First-principles data

ScRhGaAl$_4$ (space group P4/mmm, No. 123), indium at the aluminum position, 1 in 16 | DFT (PBEsol) | substitution energy E$_{sub}$: 0.65 eV
Ca$_3$Ni$_2$Sn$_4$ (space group C2/m, No. 12), antimony at the tin position (9-fold site), 1 in 16 | rVV10 (remark: doubtful: it includes the strain energy of another functional's geometry) | substitution energy E$_{sub}$: -0.28 eV
Bi$_2$Si$_3$O$_9$ (space group P6$_3$/m, No. 176), mercury at the bismuth position, 1 in 4 | rev-vdW-DF2 (remark: doubtful: it includes the strain energy of another functional's geometry) | substitution energy E$_{sub}$: 4.70 eV
L12 Ni$_3$Sn, chromium at the tin position, 1 in 8 | HSE06 hybrid DFT (remark: doubtful: the cells may be in different spin or electronic states, so their differences needn't come from the stated change) | substitution energy E$_{sub}$: -0.59 eV
Pt$_6$CuSb (space group P4/mmm, No. 123), zinc at the platinum position (next to 4 Cu and 8 Pt), 1 in 24 | SevenNet-l3i5 (machine-learned potential) | substitution energy E$_{sub}$: -1.13 eV
Mo5RuPtAl (space group Pmm2), Ni substituting for Pt, 1 in 4 | WC (remark: doubtful: it includes the strain energy of another functional's geometry) | substitution energy E$_{sub}$: 0.62 eV
MgPd5Te (space group P4/mmm), Cl substituting for Te, 1 in 4 | SevenNet-l3i5 (machine-learned potential) | substitution energy E$_{sub}$: 1.84 eV
L12 TaCo$_3$ (space group Pm$\bar{3}$m, No. 221), antimony at the tantalum position, 1 in 8 | r2SCAN meta-GGA | substitution energy E$_{sub}$: 1.56 eV
Mg2Pd8Zn (space group Cmmm), In substituting for Mg, 1 in 6 | DFT (PBEsol) | substitution energy E$_{sub}$: 0.06 eV
RbCN$_5$O$_2$ (space group P1, No. 1), barium at the rubidium position, 1 in 4 | AM05 (remark: doubtful: it includes the strain energy of another functional's geometry) | substitution energy E$_{sub}$: -2.23 eV
Zn2SnO4 (space group Cmmm), P substituting for O (3-fold site), 1 in 16 | DFT (PBEsol) | substitution energy E$_{sub}$: 4.14 eV
In$_4$Al$_3$As$_7$ (space group Imm2, No. 44), tellurium at the arsenic position (next to 3 Al and 1 In), 1 in 14 | r2SCAN+D3(BJ)+SOC (remark: doubtful: it includes the strain energy of another functional's geometry) | substitution energy E$_{sub}$: 1.16 eV
MgIn2O4 (space group Imma), Cd substituting for In (6-fold site), 1 in 8 | PET-OMat-S+D3(BJ) (machine-learned potential) | substitution energy E$_{sub}$: 2.90 eV
γ-tungsten(VI) oxide, selenium at the tungsten position (site 2 of 2), 1 in 8 | HSE06 hybrid DFT (remark: doubtful: the cell isn't fully relaxed) | substitution energy E$_{sub}$: 9.16 eV
TaPd (space group P4/nmm, No. 129), calcium at the palladium position, 1 in 16 | SG4 | substitution energy E$_{sub}$: 3.26 eV
HfTiAg2 (space group P4mm), Mo substituting for Hf, 1 in 8 | DFT (PBEsol) | substitution energy E$_{sub}$: 1.37 eV
ScTl$_2$BiS$_4$ (space group P2/m, No. 10), chlorine at the sulfur position (6-fold site), 1 in 16 | DFT (PBEsol) | substitution energy E$_{sub}$: -0.07 eV
ZrPd2Si2 (space group I4/mmm), Ge substituting for Si, 1 in 10 | MACE-MPA-0 (machine-learned potential) | substitution energy E$_{sub}$: 0.49 eV
Y$_5$ZrN$_6$ (space group C2/m, No. 12), carbon at the nitrogen position (site 1 of 2), 1 in 18 | DFT (PBEsol) | substitution energy E$_{sub}$: 3.05 eV
Ruddlesden-Popper Ba2ZrO4 (space group I4/mmm), Pd substituting for Zr, 1 in 5 | DFT (PBEsol) | substitution energy E$_{sub}$: 8.59 eV
TaWV2S8 (space group Pmm2), Fe substituting for V (site 1 of 2), 1 in 4 | PET-OMat-S (machine-learned potential) (remark: doubtful: it includes the strain energy of another functional's geometry) | substitution energy E$_{sub}$: 1.29 eV
ScCuSnS$_3$ (space group P2$_1$/m, No. 11), mercury at the copper position, 1 in 6 | DFT (PBEsol) (remark: doubtful) | substitution energy E$_{sub}$: 1.94 eV
Ba$_2$PbB$_6$O$_{12}$ (space group R$\bar{3}$, No. 148), lanthanum at the barium position, 1 in 4 | MACE-MPA-0+D3(BJ) (machine-learned potential) | substitution energy E$_{sub}$: -1.14 eV
Ti4AuAsN2 (space group P-6m2), Sn substituting for As, 1 in 4 | r2SCAN+SOC | substitution energy E$_{sub}$: 1.86 eV